DFT results

r²SCAN predicts that a monoclinic Mg3Te2Se(010) slab (Cc) has a surface energy per unit area of 0.42 J/m².

r2SCAN+rVV10 gives an orthorhombic Cs2Hg3Se4(011) slab (Ibam) a surface energy per unit area of 0.30 J/m².

r²SCAN predicts that the (021) surface of Ca3Ga3Si2 (Cmcm) has a surface energy per unit area of 0.84 J/m².

r2SCAN+rVV10 predicts that the (11-24) surface of FeZrI6 (P-31c) has a surface energy per unit area of 0.23 J/m².

r²SCAN predicts that a tetragonal Li2(BF4)F(001) slab (I4_1/amd) (remark: may be polar) has a surface energy per unit area of 2.36 J/m².

r²SCAN gives a triclinic Ag7CuGa8Se8S8(-111) slab (P1) a surface energy per unit area of 0.40 J/m².

r²SCAN predicts that a cubic Ti2TcOs(211) slab (Fm-3m) has a surface energy per unit area of 3.08 J/m².

r2SCAN+rVV10 predicts that the (01-15) surface of CdInPS (R3m) (remark: may be polar) has a surface energy per unit area of 0.95 J/m².

r²SCAN gives a cubic HfTiW4(100) slab (F-43m) a surface energy per unit area of 3.32 J/m².

r²SCAN gives a tetragonal Ba7Sb3O2(110) slab (I4/mmm) a surface energy per unit area of 0.43 J/m².

GGA-PBEsol gives a hexagonal BaAl5(11-21) slab (P6/mmm) a surface energy per unit area of 0.85 J/m².

r²SCAN gives the (102) surface of Ga2SiSe (I-42d) a surface energy per unit area of 0.78 J/m².

r²SCAN predicts that a tetragonal HfTa2N(001) slab (P4/nmm) has a surface energy per unit area of 2.01 J/m².

r²SCAN predicts that an orthorhombic BaSi6ON8(310) slab (Imm2) has a surface energy per unit area of 2.17 J/m².

r²SCAN gives a triclinic Sc3Ni2(01-2) slab (P-1) (non-spin-polarized) a surface energy per unit area of 1.40 J/m².

r²SCAN predicts that a wurtzite-derived Mg2SbN3(100) slab has a surface energy per unit area of 1.41 J/m².

r²SCAN gives a hexagonal Hf5Al3C(21-30) slab (P6_3/mcm) a surface energy per unit area of 2.05 J/m².

r²SCAN gives a tetragonal LuSnO(001) slab (P4/nmm) a surface energy per unit area of 1.16 J/m².

r²SCAN predicts that a triclinic Sr8Ta15NbO48(11-1) slab (P1) has a surface energy per unit area of 1.11 J/m².

r²SCAN gives a monoclinic Zr8C2N3(201) slab (C2/m) a surface energy per unit area of 2.17 J/m².

r²SCAN predicts that a tetragonal RuCuBe2(311) slab (P4/mmm) has a surface energy per unit area of 2.82 J/m².

r²SCAN gives a rhombohedral ZrSnNb2(PO4)6(01-12) slab (R3) a surface energy per unit area of 0.99 J/m².

r²SCAN gives a rhombohedral WMo7(11-23) slab (R-3m) a surface energy per unit area of 3.41 J/m².

r²SCAN predicts that an orthorhombic La3Ni4Si4(013) slab (Immm) (non-spin-polarized) has a surface energy per unit area of 1.29 J/m².

r²SCAN gives a hexagonal LuRu3B2(21-30) slab (P6/mmm) a surface energy per unit area of 2.36 J/m².

r²SCAN gives a L21 CuAuZn2(110) slab a surface energy per unit area of 1.10 J/m².

r²SCAN gives the (01-15) surface of CdAlBiTe (R3m) (remark: may be polar) a surface energy per unit area of 0.46 J/m².

r²SCAN gives the (001) surface of Mn2Ni (Pnma) a surface energy per unit area of 2.01 J/m².

r2SCAN+U predicts that a rhombohedral Zn2MnGeO6(0001) slab (R3) has a surface energy per unit area of 0.63 J/m².

r2SCAN+rVV10 gives a rhombohedral ZnGaAsS(11-20) slab (R3m) a surface energy per unit area of 0.73 J/m².

r²SCAN predicts that the (107) surface of Ta3Ni2 (I4/mmm) (no spin) has a surface energy per unit area of 2.76 J/m².

r2SCAN+rVV10 predicts that a monoclinic CaGa(HAsO4)(AsO4)·2H2O(100) slab (P2_1) (remark: perhaps lowered by a distortion) has a surface energy per unit area of 0.78 J/m².